crystal & symmetry & functional & result \\
\hline
InAuRh$_2$ & P4/mmm & DFT (r2SCAN) & magnitude of the Rh spin magnetic moment with spin-orbit coupling 0.33 μB; net spin magnetic moment including spin–orbit interaction 0.67 μB per formula unit \\
WK$_2$F$_7$ & C2/c & r²SCAN+U & magnitude of the W spin magnetic moment with spin-orbit coupling 0.46 μB; net spin magnetic moment including spin–orbit interaction 0.97 μB per formula unit \\
EuAu$_2$S$_4$O$_{16}$ & C2/m & DFT (r2SCAN) & magnitude of the Eu spin magnetic moment with spin-orbit coupling 6.33 μB; magnitude of the Au spin magnetic moment with spin-orbit coupling 0.01 μB; net spin magnetic moment including spin–orbit interaction 6.42 μB per formula unit \\
PaBaTl$_2$F$_8$ & I$\bar{4}$m2 & DFT (r2SCAN) & magnitude of the Pa spin magnetic moment with spin-orbit coupling 0.70 μB; net spin magnetic moment including spin–orbit interaction 0.84 μB per formula unit \\